Computed values

formula  space group  case  method  remark  result
Cu$_{4}$CoSnSiS$_{7}$  P1, #1  -  DFT-r2SCAN  not the ground state  formation energy per atom -0.53 eV per atom
HfV$_{6}$Ga$_{6}$  Immm, #71  neutral vacancy on the vanadium sublattice (site 1 of 2), 26 atoms per supercell  DFT-PBEsol  -  average DOS within approximately ±0.4 eV of the Fermi level 0.871 states/eV per atom
W6PtAl  Pm-3  -  r²SCAN+rVV10  doubtful: it includes the strain energy of another functional's geometry  formation energy per atom -0.06 eV per atom
ScIrAl$_{2}$  -  (001) slab, ca. 14 Å thick, in the ordered crystal's own setting, outermost Al sites occupied by Tl  DFT-r2SCAN  -  average DOS within approximately ±0.2 eV of the Fermi level 0.593 states/eV per atom
YbNi2Ge2  I4/mmm  neutral B interstitial, 25-atom cell, from the pure elements  DFT-r2SCAN  -  energy of formation 1.51 eV
Ca3LaTi4O12  Pm  S substituting for O (site 4 of 8), 1 in 24  r²SCAN+D3(BJ)-ATM  -  average DOS within approximately ±0.4 eV of the Fermi level 0.230 states/eV per atom
NbPd$_{2}$  Immm, #71  palladium-site zinc, 1-in-18 replacement  optB88-vdW  doubtful: it includes the strain energy of another functional's geometry  substitution energy 0.31 eV
Heusler NbCo2Al  Fm-3m  W substituting for Nb, 1 in 8  DFT-PBEsol  -  substitution energy 0.90 eV